Simulation summary

| Formula | Symmetry | Functional | E<sub>f</sub> [eV atom⁻¹] |
|---|---|---|---|
| tetragonal Pt<sub>6</sub>Lu<sub>2</sub>B | P4/mmm, #123 | r2SCAN | -1.00 |
| tetragonal GaKSe<sub>2</sub> | I-42d, #122 | r2SCAN+rVV10 | -1.08 |
| LuThPt2 | Fm-3m | r2SCAN | -1.17 |
| trigonal FeEu<sub>2</sub>P<sub>2</sub> | P-3m1, #164 | r2SCAN+rVV10 | -1.02 |
| triclinic VMn<sub>2</sub>NiO<sub>6</sub> | P1, #1 | r2SCAN+rVV10 | -2.11 |
| rhombohedral Ba<sub>5</sub>Sb<sub>2</sub>O<sub>9</sub>Cl<sub>2</sub> | R-3m, #166 | r2SCAN | -2.54 |
| orthorhombic Zn<sub>3</sub>Lu | Pnma, #62 | r2SCAN | -0.37 |
| ScMgSi | Pnma | r2SCAN | -0.51 |